First-principles data

r2SCAN gives a (11-20)-oriented surface of InSn in P-6m2, No. 187 (thickness t = 19.4 Å) (remark: doubtful: it includes the strain energy of another functional's geometry) a surface energy γ of 0.42 J m⁻². SevenNet-0+D3(BJ) (machine-learned potential) gives a (11-20)-oriented surface of RbLiRhF6 in P312, No. 149 (thickness t = 10.5 Å) a surface energy γ of 0.70 J m⁻². PET-MAD-S 1.6 (machine-learned potential) gives a (100)-oriented surface of In2Se5 in I4/m, No. 87 (thickness t = 7.3 Å) a surface energy γ of 0.18 J m⁻². r2SCAN predicts that the (11-20) surface of Hf4SnC2Se in P-6m2 (8.4 Å film) has a surface energy γ of 2.11 J m⁻². r2SCAN predicts that the (11-20) surface of PtFeO2 in R-3m (5.6 Å film) has a surface energy γ of 1.26 J m⁻². HSE06 predicts that a (11-20)-oriented surface of Cd2ZnSSe2 in P3m1, No. 156 (thickness t = 10.3 Å) has a surface energy γ of 0.33 J m⁻². PBEsol predicts that a (10-11)-oriented surface of Co3Al4 in R-3m, No. 166 (thickness t = 3.4 Å) has a surface energy γ of 2.30 J m⁻². optPBE-vdW predicts that a (10-11)-oriented surface of Cu2Ni3Ge2 in R-3m, No. 166 (thickness t = 10.1 Å) (remark: doubtful: it includes the strain energy of another functional's geometry) has a surface energy γ of 1.59 J m⁻². HSE06 predicts that a (10-10)-oriented surface of Sc2AsS in R-3m, No. 166 (thickness t = 10.8 Å) (remark: doubtful: it includes the strain energy of another functional's geometry) has a surface energy γ of 1.52 J m⁻². r2SCAN predicts that a (100)-oriented surface of BiAlO3 in Pnma, No. 62 (thickness t = 10.8 Å) has a surface energy γ of 1.15 J m⁻². PBEsol gives the (010) surface of NaMn3O6 in C2/m (12.6 Å film) a surface energy γ of 1.26 J m⁻². PBEsol gives a (110)-oriented surface of RhSn4 in Ccce, No. 68 (thickness t = 8.3 Å) a surface energy γ of 0.84 J m⁻². LDA gives a (110)-oriented surface of AuCu in Pm-3m, No. 221 (thickness t = 6.5 Å) (remark: doubtful: it includes the strain energy of another functional's geometry) a surface energy γ of 1.45 J m⁻². r²SCAN+D4 predicts that a (11-20)-oriented surface of ordered In0.75Ga0.25P0.25As0.75 in P3m1, No. 156 (thickness t = 4.2 Å) has a surface energy γ of 0.56 J m⁻². HSE12s predicts that a (110)-oriented surface of LaOH in F-43m, No. 216 (thickness t = 9.9 Å) (remark: doubtful: it includes the strain energy of another functional's geometry) has a surface energy γ of 0.78 J m⁻². BLYP predicts that a (101)-oriented surface of RuNi2Al3 in P4/mmm, No. 123 (thickness t = 8.4 Å) (remark: doubtful: it includes the strain energy of another functional's geometry) has a surface energy γ of 1.90 J m⁻².